crystal	symmetry	system	theory	result
trigonal Mg2Au3Sb	P-3m1	-	HISS+SOC	volume per atom 19.2 Å3/atom
RuPtO4	Cmmm	-1.2% biaxial strain in the (001) plane	SevenNet-0 (machine-learned potential)	ΔE vs. the undeformed cell 2.356 meV atom⁻¹; mean in-plane stress σ∥ (positive = tensile) -2.814 GPa
monoclinic BaSrPtI	P21/m	-	hybrid DFT (HSE06)	volume per atom 35.8 Å3/atom
tetragonal PdNiAuSn	I-4m2	-	SevenNet-0 (machine-learned potential)	VRH shear modulus G 10.25 GPa; VRH-averaged elastic modulus E 29.99 GPa; C11 143.2 GPa; C12 127.2 GPa; C13 131.4 GPa; C33 148.5 GPa
trigonal VReS3Se	P3m1	at the lattice parameters of WReS3Se	vdW-DF2	spin polarisation near the Fermi level -3.62 %; largest local magnetic moment (spin contribution) 1.014 Bohr magnetons
rhombohedral Hg3Zn4Se7	R3	-	hybrid DFT (HSE06)	unit-cell parameter a 11.03 Å; c 10.22 Å; ρ 6.550 g/cc; mean NN distance 2.511 Å; Zn–neighbour distance averaged over the 4 closest atoms 2.481 Å
trigonal ZrP2O6F2	P-3m1	-	TPSS	calculated bandgap 4.41 eV
orthorhombic ScZnGaSi	Pmmm	at the lattice parameters of ScZnGaAl	hybrid DFT (HSE06)	calculated bandgap 0.00 eV
cubic Ba2ZrSnO6	Fm-3m	-	r2SCAN+D3(BJ)-ATM	enthalpy of formation -3.11 eV atom⁻¹
tetragonal ScPtPd2	P4/mmm	pressure: 10 GPa	AM05	electronic density of states near the Fermi level (within about 0.2 eV) 0.730 states/eV per atom; mean carrier speed at the Fermi energy 3.675 10⁵ m/s
monoclinic Ta4Si3Ge	C2/m	-	PET-MAD-S 1.6 (machine-learned potential)	VRH shear modulus G 68.08 GPa; VRH-averaged elastic modulus E 178.2 GPa; Voigt-Reuss-Hill Poisson ratio ν_VRH 0.309; aggregate compressional wave velocity VP 4.663 km s⁻¹; polycrystalline shear wave velocity 2.453 km s⁻¹; Debye temperature from elastic wave velocities 323.0 K
triclinic Zn2Hf2SO5	P1	-	hybrid DFT (HSE06)	enthalpy of formation -2.44 eV atom⁻¹